Computed values

Q: What does HSE06 + spin-orbit coupling give for holes in HgVO3 (P-1)?
A: The maximum S²σ/τ at 300 K is 12 ×10¹⁰ W/(m K² s), the maximum S²σ/τ at 600 K is 21 ×10¹⁰ W/(m K² s) and the maximum S²σ/τ at 900 K is 28 ×10¹⁰ W/(m K² s).

Task: estimate the r2SCAN + spin-orbit coupling result for holes in Sr4Bi2O (I4/mmm) (remark: The undoped crystal's own electrons and holes change the coefficient by 10 μV/K or more up to 10¹⁸ per cm³ at 900 K, and the second set's often at heavier doping and lower temperature too. Those values hang on the gap, and on giving electrons and holes the same relaxation time. r2SCAN usually makes a gap too narrow. HSE06 gives these bands a gap of 0.86 eV).
Answer: maximum S²σ/τ at 300 K 5.1 ×10¹⁰ W/(m K² s), maximum S²σ/τ at 600 K 13 ×10¹⁰ W/(m K² s) and maximum S²σ/τ at 900 K 20 ×10¹⁰ W/(m K² s)

Task: estimate the r2SCAN + spin-orbit coupling result for free holes in Ag$_{3}$SbSe$_{2}$S$_{2}$ (C2) (remark: The undoped crystal's own electrons and holes change the coefficient by 10 μV/K or more up to 10¹⁸ per cm³ at 600 K and up to 10¹⁹ at 900 K, and the second set's often at heavier doping and lower temperature too. Those values, of which some even have their sign reversed, hang on the gap, and on giving electrons and holes the same relaxation time. r2SCAN usually makes a gap too narrow. HSE06 gives these bands a gap of 1.07 eV).
Answer: maximum S²σ/τ at 300 K for abs(S) ≥ 100 μV/K 7.5 ×10¹⁰ W/(m K² s)

Q: What does r2SCAN + spin-orbit coupling give for electrons in RbLiZn2O3 (P42/mnm)?
A: The maximum S²σ/τ at 300 K is 2.4 ×10¹⁰ W/(m K² s), the maximum S²σ/τ at 600 K is 6.5 ×10¹⁰ W/(m K² s) and the maximum S²σ/τ at 900 K is 12 ×10¹⁰ W/(m K² s).

Q: What does r2SCAN + spin-orbit coupling give for holes in AsSe2 (C2/m) (remark: The undoped crystal's own electrons and holes change the coefficient by 10 μV/K or more up to 10¹⁹ per cm³ at 900 K, and the second set's often at heavier doping and lower temperature too. Those values hang on the gap, and on giving electrons and holes the same relaxation time. r2SCAN usually makes a gap too narrow. HSE06 gives these bands a gap of 1.06 eV)?
A: The maximum S²σ/τ at 300 K is 12 ×10¹⁰ W/(m K² s), the maximum S²σ/τ at 600 K is 28 ×10¹⁰ W/(m K² s) and the maximum S²σ/τ at 900 K is 53 ×10¹⁰ W/(m K² s).

Q: What does r2SCAN + spin-orbit coupling give for free holes in PdSe$_{2}$O$_{5}$ (C2/c) (remark: The undoped crystal's own electrons and holes change the coefficient by 10 μV/K or more up to 10¹⁸ per cm³ at 900 K, and the second set's often at heavier doping and lower temperature too. Those values hang on the gap, and on giving electrons and holes the same relaxation time. r2SCAN usually makes a gap too narrow. HSE06 gives these bands a gap of 2.84 eV)?
A: The maximum S²σ/τ at 300 K is 17 ×10¹⁰ W/(m K² s), the maximum S²σ/τ at 600 K is 23 ×10¹⁰ W/(m K² s) and the maximum S²σ/τ at 900 K is 24 ×10¹⁰ W/(m K² s).

Task: estimate the HSE06 + spin-orbit coupling result for free holes in ordered In$_{0.75}$Al$_{0.25}$P (P$\bar{4}$3m).
Answer: maximum S²σ/τ at 300 K 17 ×10¹⁰ W/(m K² s), maximum S²σ/τ at 600 K 48 ×10¹⁰ W/(m K² s) and maximum S²σ/τ at 900 K 85 ×10¹⁰ W/(m K² s)

Task: estimate the HSE06 + spin-orbit coupling result for free holes in HgAgPS$_{4}$ (Pc).
Answer: maximum S²σ/τ at 300 K 6.0 ×10¹⁰ W/(m K² s), maximum S²σ/τ at 600 K 13 ×10¹⁰ W/(m K² s) and maximum S²σ/τ at 900 K 17 ×10¹⁰ W/(m K² s)

Q: What does r2SCAN + spin-orbit coupling give for mobile electrons in tantalum dioxyfluoride (Imma)?
A: The maximum S²σ/τ at 300 K for abs(S) ≥ 100 μV/K is 11 ×10¹⁰ W/(m K² s).

Task: estimate the HSE06 + spin-orbit coupling result for mobile electrons in ordered MgTe$_{0.75}$Se$_{0.25}$ (P$\bar{4}$m2).
Answer: maximum S²σ/τ at 300 K 1.9 ×10¹⁰ W/(m K² s), maximum S²σ/τ at 600 K 5.9 ×10¹⁰ W/(m K² s) and maximum S²σ/τ at 900 K 14 ×10¹⁰ W/(m K² s)

Q: What does HSE06 + spin-orbit coupling give for mobile electrons in hexagonal GaYO$_{3}$ (P6$_{3}$cm)?
A: The maximum S²σ/τ at 300 K is 2.5 ×10¹⁰ W/(m K² s), the maximum S²σ/τ at 600 K is 7.2 ×10¹⁰ W/(m K² s) and the maximum S²σ/τ at 900 K is 14 ×10¹⁰ W/(m K² s).

Q: What does HSE06 + spin-orbit coupling give for electrons in zinc-blende MgSe (F-43m)?
A: The maximum S²σ/τ at 300 K is 1.9 ×10¹⁰ W/(m K² s), the maximum S²σ/τ at 600 K is 5.1 ×10¹⁰ W/(m K² s) and the maximum S²σ/τ at 900 K is 12 ×10¹⁰ W/(m K² s).

Task: estimate the HSE06 + spin-orbit coupling result for mobile electrons in ordered PtTe$_{0.5}$Se$_{1.5}$ (C2/m).
Answer: maximum S²σ/τ at 300 K 14 ×10¹⁰ W/(m K² s), maximum S²σ/τ at 600 K 41 ×10¹⁰ W/(m K² s) and maximum S²σ/τ at 900 K 66 ×10¹⁰ W/(m K² s)

Task: estimate the r2SCAN + spin-orbit coupling result for free holes in Ni$_{4}$ZrHf$_{2}$Sb$_{4}$ (I$\bar{4}$2m) (remark: The undoped crystal's own electrons and holes change the coefficient by 10 μV/K or more up to 10¹⁸ per cm³ at 600 K and up to 10¹⁹ at 900 K, and the second set's often at heavier doping and lower temperature too. Those values, of which some even have their sign reversed, hang on the gap, and on giving electrons and holes the same relaxation time. HSE06 gives these bands a gap of 0.87 eV).
Answer: maximum S²σ/τ at 300 K 25 ×10¹⁰ W/(m K² s), maximum S²σ/τ at 600 K 49 ×10¹⁰ W/(m K² s) and maximum S²σ/τ at 900 K 60 ×10¹⁰ W/(m K² s)

Task: estimate the HSE06 + spin-orbit coupling result for free holes in GaGeSe (R$\bar{3}$m).
Answer: maximum S²σ/τ at 300 K 6.7 ×10¹⁰ W/(m K² s), maximum S²σ/τ at 600 K 16 ×10¹⁰ W/(m K² s) and maximum S²σ/τ at 900 K 31 ×10¹⁰ W/(m K² s)

Q: What does r2SCAN + spin-orbit coupling give for free holes in Ir$_{2}$NbScSb$_{2}$ (Pmn2$_{1}$) (remark: The undoped crystal's own electrons and holes change the coefficient by 10 μV/K or more up to 10¹⁸ per cm³ at 600 K and up to 10¹⁹ at 900 K, and the second set's often at heavier doping and lower temperature too. Those values, of which some even have their sign reversed, hang on the gap, and on giving electrons and holes the same relaxation time. HSE06 gives these bands a gap of 0.94 eV)?
A: The maximum S²σ/τ at 300 K is 6.2 ×10¹⁰ W/(m K² s), the maximum S²σ/τ at 600 K is 12 ×10¹⁰ W/(m K² s) and the maximum S²σ/τ at 900 K is 17 ×10¹⁰ W/(m K² s).